Computed values

compound & space group & theory & bulk modulus B$_{0}$ [GPa] \\
\hline
Fe2Ni9Pb & P4/mmm & MACE-MPA-0 (machine-learned potential) & 177 \\
CN$_{2}$TiV$_{2}$ & No. 139 & PET-OMat-S (machine-learned potential) & 277 \\
KS$_{2}$Y & No. 194 & PBEsol & 46 \\
Al$_{4}$CN$_{2}$S & No. 121 & r²SCAN & 160 \\